Computed values

HfZrO4 [Pc, no. 7], N on the O site (N_O), O site, CN = 2 Hf + 2 Zr, ⟨d⟩ = 2.19 Å, M = 0 μB (q = +7) and 1 μB (q = +6), metastable geometry for q = +6 by r²SCAN (remark: it has rearranged away from the named sites; one charge is never the lowest (negative U); an unsure charge correction; a lower structure may be missing; from an extrapolated curve; such values missed their lab check) => energy released on relaxing charge state +6 from the equilibrium geometry of charge state +7 to its own 0.85 eV, Huang-Rhys parameter for charge state +6, from the relaxed geometry of charge state +7 21
amorphous oxide of In and Ga in the atomic ratio 1:1, Ga atom (with a share of the trapped electrons; neighbours O at 1.87, 2.08 and 2.11 Å; nearest metal In at 2.96 Å; 3.32 Å from the defect) at an O vacancy holding one H (charge -1; as H on metal; the missing O was bonded to 3 In and 1 Ga; nearest metals Ga at 1.9 Å, In at 2.4 Å, In at 2.6 Å, In at 2.7 Å and In at 3.1 Å) by r²SCAN (remark: such values missed their lab check; a learned potential made the glass; it may ionize in a larger cell; metals trap two of the electrons, and in HSE06 such forms are almost never as stable as charge +1; includes a lasting rearrangement of the glass) => C_Q (e²qQ/h) of ⁷¹Ga -29.5 MHz, η (EFG) 0.70
Hf0.5Zr0.5O2:(Ga,P) in the polar Pca2₁ phase, on 3.12% and 3.12% of cation sites respectively, all stresses relaxed to zero, one SQS model Hf15Zr15GaPO64, homogeneous (not domain-wall) switching with polar and spacer layers swapped by LDA (remark: not checked against measurements) => energy of the switched state referenced to the as-built state, dopants staying on the same sites -7.8 meV per formula unit, spontaneous polarization Ps (half the switched charge along c) 47.8 μC/cm2
a-InGaZnO (In:Ga:Zn = 1:3:2), nearest metal to an H on metal at an O vacancy holding one H (charge -1; with two electrons trapped on metals) by LAK ΔSCF on r2SCAN geometries (remark: not checked against measurements; a learned potential made the glass; without the cell's charged background, about 0.2 eV higher per unit of positive charge; some sites may ionize in a larger cell; some sites include a lasting rearrangement of the glass; most sites are probably less stable than at charge +1) => Ga 2p ⟨ΔEb⟩ over 15 Ga sites (zero at the mean Ga binding energy of the film without defects) -0.16 eV, Ga 2p BE shift vs. the defect-free film's Ga mean (lowest of 15 Ga sites) -0.50 eV, XPS binding-energy shift of Ga 2p from the gallium average in the defect-free film (highest value among 15 sites where the probed atom is Ga) 0.17 eV, ΔEB(Ga 2p) averaged over the 11 sites with a first coordination shell of 3 O and 1 H, measured from the mean Ga value in the film without defects -0.21 eV, ΔEB(Ga 2p) averaged over the 4 sites with a first coordination shell of 4 O and 1 H, measured from the mean Ga value in the film without defects -0.03 eV
chlorine segregated at the Ru(0001)∥Ta-terminated WC-type TaN(0001) coincidence interface, area per solute 1.01 nm², supercell with 16:13 surface cells, rotation angle 13.9°, in-plane strains in TaN of 2.2% and 2.2% by r²SCAN (remark: this method missed its lab check; an idealized interface, with no sites tried inside the TaN; the host has moments that may be an artifact; the conductor would break within itself first) => Rice-Wang embrittlement energy per solute atom, signed negative for embrittlers and positive for cohesion enhancers, solute ending up on the TaN fracture surface -6.33 eV, areal change in work of separation caused by the solute (negative if embrittling), solute on the TaN fracture surface -1.00 J/m^2
4H-SiC [P6_3mc, no. 186], complex formed by S on the C site and S on the C site (S_C–S_C), 4H polytype, charge +1, spin 1/2, on the hexagonal site of C and the quasi-cubic site of C, about Cs symmetry, nucleus: S with 4 Si at 2.17 to 2.55 Å, part of the defect, 3.36 Å from the atom with the most spin by DD-PBE0 on HSE06 geometries => e²Qq/h of ³³S 10.7 MHz, Voronoi spin population of the atom 0.002 electrons
wurtzite AlN, Y on the Al site (Y_Al), charge +1, spin 1/2, about Cs symmetry, nucleus: Y with 5 N at 2.14 to 2.84 Å, part of the defect, 2.21 Å from the atom with the most spin by DD-PBE0 on HSE06 geometries (remark: the isotropic part lacks core polarization) => A_iso(⁸⁹Y) -12.5 MHz, Y-89 axial HFCC b (A∥ = a_iso + 2b) -14.1 MHz
AlHI2 adsorbed on Al/Cu-terminated θ-CuAl2(101) by detailed balance with unit sticking on optB88-vdW//rev-vdW-DF2 (remark: the same calculation in rev-vdW-DF2 missed its lab check on binding energies) => log10 of the thermal desorption rate constant k_des in s⁻¹ at 200 °C -1.2, log10 of the thermal desorption rate constant k_des in s⁻¹ at 300 °C 1.9, log10 of the thermal desorption rate constant k_des in s⁻¹ at 400 °C 4.0
the aqueous conversion of [Sc(C3H3O4)(H2O)5]²⁺ (pentagonal bipyramidal, singlet, ligand bound by 2 carboxyl O, protonated at carboxyl O) to [Sc(C3H3O4)(H2O)4]²⁺ (octahedral, singlet, ligand bound by 2 carboxyl O, protonated at carboxyl O), balanced by liquid water; ligand, in any protonation state: malonate by ωB97M-V/SMD//B3LYP-D4 with no outer waters (remark: not checked against measurements) => change in standard Gibbs free energy at 25 °C 8.9 kJ/mol
bcc Nb, substitutional Fe (Fe_Nb) by GGA-PBEsol => on-site magnetic moment of the solute 0.0 μ_B, defect-induced magnetic moment change ΔM 0.0 μ_B
gaseous FeI2(CO), name: carbonyldiiodoiron by binary-encounter-Bethe (BEB) theory on G0W0 levels//ωB97X-D3(BJ) (remark: not checked against measurements) => maximum total electron-impact ionization cross section 17.0 Å², electron energy at the peak of the ionisation cross section 64 eV
beta-Si3N4, complex formed by an interstitial H atom and a N monovacancy (H_i–V_N), at the N site with 3 Si neighbors (average distance 1.73 Å), spin moment 1 μB in the +1 charge state and 0 μB in the 0 charge state, with the +1 charge state in a metastable structure by r²SCAN (remark: one charge is never the lowest (negative U); from an extrapolated curve; such barriers missed their lab check, and real ones can be far lower) => Marcus electron-capture barrier, q = +1 1.82 eV, classical hole capture barrier at charge 0 from the configuration coordinate diagram 0.25 eV, hole capture barrier from Marcus theory (initial charge state 0) 0.26 eV
the reaction Ru(C2H5)Cp(CO)2* + O* → Ru(cyclo[CCHCHCHCH])(C2H5)(CO)2* + OH* on Ru(10-15) by harmonic transition-state theory on optB88-vdW//rev-vdW-DF2 (remark: the same calculation in rev-vdW-DF2 missed its lab check on barriers; an adsorbate's ring lies on the surface, and has nearly left its metal) => 300 °C reverse rate constant per site at unit coverages, log10(k/s⁻¹) -8.8
Mo(110), with half a layer of O in threefold hollows (2×1), band of the symmetric Si-C stretch of CH3 bonded to Si (one mode per cell) at the reacting site after the step SiMe3(NMe2) → SiMe3* + NMe2*, 1.1 nm² cell by GGA-PBEsol (remark: such values missed their lab check in r2SCAN+rVV10; the product may have lower forms) => ω_harm 615 cm^-1
aqueous oxidation of the Si-H bond of SiH3-H by H2O2 with F⁻, 3 extra explicit H2O, preassociated etchant at 1 mol/L, multistep oxidation by B3LYP-D4/C-PCM (remark: this method missed its lab check) => Gibbs energy change at 25 °C on going from the structure at the foot of the ωB97M-V barrier to the one at its top 119.6 kJ/mol
bare Cu2O(111), Cl atom (in Cl4Si2; bonded to Si; one of 3 alike) of reacted Si2Cl6 (split into Cl4Si2 (on Cu and O) and 2 × Cl (on Cu)), coverage 0.81 per nm² by r2SCAN ΔSCF on r2SCAN+rVV10 geometries (remark: not checked against measurements; another termination may be more stable; the surface is metastable, as it has a lower form; other products may be lower) => Cl 2p3/2 binding energy minus that of Cl bonded to Si in gaseous Si2Cl6 -1.62 eV, initial-state term of ΔEB(Cl 2p3/2) relative to Cl attached to Si in Si2Cl6 gas -0.31 eV, final-state contribution to the Cl 2p3/2 core-level shift relative to Cl bonded to Si in gas-phase Si2Cl6 -1.31 eV